r2SCAN+D3(BJ)+SOC run on HfZrPd4In2(11-20) surface in P-6m2, film thickness 11.2 Å finished: density of states within about 0.2 eV of the Fermi level = 0.669 states/eV per atom
r²SCAN run on B11 TiAu in P4/nmm, Ru substituting for Ti, 1 in 16 finished: substitution energy = 1.10 eV
HSE06 run on HfZr5GaSb2 in Amm2 finished: volume = 21.7 Å³/atom
HSE06 run on cubic CsK2Sb(110) surface, film thickness 9.1 Å finished: surface energy = 0.28 J/m2